Within DFT (r2SCAN), the (101̄0) surface of MgYZn (P6̄2m) (6.4 Å film) is found to have a surface energy of 1.30 J/m2.